Q: What does r2SCAN on HSE06 geometries give for a nearest-neighbor F_O–Hf_Al pair in alpha-Al₂O₃ [R-3c, rhombohedral] (charge -1, spin 1/2, about C1 symmetry, nucleus: Al with 5 O at 1.81 to 2.05 Å, 2.68 Å from the atom with the most spin) (remark: the isotropic part lacks core polarization)?
A: The isotropic ²⁷Al hyperfine coupling a is 248 MHz and the axial ²⁷Al hyperfine coupling b (A∥ = a + 2b) is 15.5 MHz.

Task: estimate the r2SCAN on HSE06 geometries result for Hf on Al's site next to Zr on Al's site in wurtzite AlN [P63mc] (charge -1, spin 1/2, about Cs symmetry, nucleus: Al with 4 N at 1.87 to 1.89 Å, 2.82 Å from the atom with the most spin, mean of 2 alike) (remark: the isotropic part lacks core polarization).
Answer: isotropic ²⁷Al hyperfine coupling a 0.60 MHz and axial ²⁷Al hyperfine coupling b (A∥ = a + 2b) 2.40 MHz

Q: What does PBEsol on HSE06 geometries give for a nearest-neighbor Al_Ga–Li_Ga pair in β-Ga₂O₃ (charge 0, spin 1, on the Ga site with 4 O at a mean 1.84 Å and the Ga site with 6 O at a mean 2.00 Å, about C1 symmetry, nucleus: Al with 6 O at 1.88 to 1.99 Å, part of the defect, 3.65 Å from the atom with the most spin) (remark: the isotropic part lacks core polarization)?
A: The isotropic ²⁷Al hyperfine coupling a is -8.82 MHz and the axial ²⁷Al hyperfine coupling b (A∥ = a + 2b) is 0.40 MHz.